First-principles data

r²SCAN+rVV10 gives LiTl2LuBr6 (space group P21/c) an average Bader volume of Li of 3.9 Å³, an average Bader volume of Tl of 31.3 Å³, an average Bader volume of Lu of 13.9 Å³ and an average Bader volume of Br of 36.3 Å³. r²SCAN predicts that PtIn$_3$ (space group Cmcm, no. 63) has an average Bader volume of Pt of 24.2 Å³ and an average Bader volume of In of 20.7 Å³. r²SCAN predicts that V$_3$Cr (space group R$\bar{3}$m, no. 166) has an average Bader volume of V of 12.5 Å³ and an average Bader volume of Cr of 14.7 Å³. r²SCAN predicts that La$_3$Rh$_2$Al$_9$ (space group Immm, no. 71) has an average Bader volume of La of 22.2 Å³, an average Bader volume of Rh of 27.5 Å³ and an average Bader volume of Al of 17.6 Å³. r²SCAN+rVV10 predicts that Rb$_2$KTaSe$_4$ (space group I$\bar{4}$2m, no. 121) has an average Bader volume of Rb of 29.0 Å³, an average Bader volume of K of 23.1 Å³, an average Bader volume of Ta of 16.2 Å³ and an average Bader volume of Se of 43.1 Å³. r²SCAN predicts that SrLaAl (space group Cmcm, no. 63) has an average Bader volume of Sr of 44.0 Å³, an average Bader volume of La of 38.0 Å³ and an average Bader volume of Al of 34.6 Å³. r²SCAN predicts that Y4RuCu2In (space group R-3m) has an average Bader volume of Y of 16.5 Å³, an average Bader volume of Ru of 31.1 Å³, an average Bader volume of Cu of 23.4 Å³ and an average Bader volume of In of 32.1 Å³. r²SCAN gives RhRuF$_6$ (space group R$\bar{3}$, no. 148) an average Bader volume of Rh of 12.1 Å³, an average Bader volume of Ru of 11.7 Å³ and an average Bader volume of F of 12.0 Å³. r²SCAN+rVV10 predicts that USI3 (space group Imma) has an average Bader volume of U of 20.0 Å³, an average Bader volume of S of 35.0 Å³ and an average Bader volume of I of 48.5 Å³. r²SCAN+rVV10 gives CaZrSb (space group P4/nmm, no. 129) an average Bader volume of Ca of 15.0 Å³, an average Bader volume of Zr of 21.5 Å³ and an average Bader volume of Sb of 42.8 Å³. r²SCAN gives Rb$_4$CdSi$_2$O$_7$ (space group P$\bar{1}$, no. 2) an average Bader volume of Rb of 26.4 Å³, an average Bader volume of Cd of 21.1 Å³, an average Bader volume of Si of 2.9 Å³ and an average Bader volume of O of 18.4 Å³. r²SCAN gives Mo$_3$Al$_2$GeSi$_3$ (space group C2, no. 5) an average Bader volume of Mo of 17.4 Å³, an average Bader volume of Al of 6.4 Å³, an average Bader volume of Ge of 14.5 Å³ and an average Bader volume of Si of 16.0 Å³. r²SCAN predicts that Fe$_4$RhIr (space group C2/m, no. 12) has an average Bader volume of Fe of 10.8 Å³, an average Bader volume of Rh of 16.0 Å³ and an average Bader volume of Ir of 18.1 Å³. r²SCAN gives Sc$_2$Zn$_{15}$Ga$_2$ (space group R$\bar{3}$m, no. 166) an average Bader volume of Sc of 12.8 Å³, an average Bader volume of Zn of 15.1 Å³ and an average Bader volume of Ga of 17.6 Å³. r²SCAN predicts that K2C2O4 (space group Pbam) has an average Bader volume of K of 18.9 Å³, an average Bader volume of C of 5.2 Å³ and an average Bader volume of O of 16.3 Å³. r²SCAN+rVV10 gives CsRb$_2$SbBr$_6$ (space group P2$_1$/c, no. 14) an average Bader volume of Cs of 39.7 Å³, an average Bader volume of Rb of 29.5 Å³, an average Bader volume of Sb of 20.4 Å³ and an average Bader volume of Br of 43.5 Å³. r²SCAN predicts that BiZrTaO$_6$ (space group P$\bar{3}$1c, no. 163) has an average Bader volume of Bi of 18.1 Å³, an average Bader volume of Zr of 10.1 Å³, an average Bader volume of Ta of 9.0 Å³ and an average Bader volume of O of 14.5 Å³. r²SCAN gives Sc3Ru2Zn (space group P4/mmm) an average Bader volume of Sc of 10.7 Å³, an average Bader volume of Ru of 23.9 Å³ and an average Bader volume of Zn of 22.7 Å³. r²SCAN+rVV10 predicts that Cs$_2$PbNb$_6$Cl$_{18}$ (space group R$\bar{3}$, no. 148) has an average Bader volume of Cs of 35.2 Å³, an average Bader volume of Pb of 24.0 Å³, an average Bader volume of Nb of 13.8 Å³ and an average Bader volume of Cl of 27.6 Å³. r²SCAN gives VPN$_3$ (space group Amm2, no. 38) an average Bader volume of V of 8.2 Å³, an average Bader volume of P of 3.5 Å³ and an average Bader volume of N of 15.9 Å³. r²SCAN gives PtSnSb (space group P2/m, no. 10) an average Bader volume of Pt of 24.2 Å³, an average Bader volume of Sn of 22.9 Å³ and an average Bader volume of Sb of 24.1 Å³. r²SCAN gives YPaN2Te (space group I4mm) an average Bader volume of Y of 14.4 Å³, an average Bader volume of Pa of 18.7 Å³, an average Bader volume of N of 13.3 Å³ and an average Bader volume of Te of 39.3 Å³. r²SCAN predicts that Sr$_2$AgZn (space group Fm$\bar{3}$m, no. 225) has an average Bader volume of Sr of 21.8 Å³, an average Bader volume of Ag of 38.6 Å³ and an average Bader volume of Zn of 35.8 Å³. r²SCAN+rVV10 predicts that C$_{14}$H$_{15}$BrO$_4$S (space group P$\bar{1}$, no. 2) has an average Bader volume of C of 9.4 Å³, an average Bader volume of H of 6.4 Å³, an average Bader volume of O of 16.6 Å³, an average Bader volume of S of 15.9 Å³ and an average Bader volume of Br of 37.3 Å³.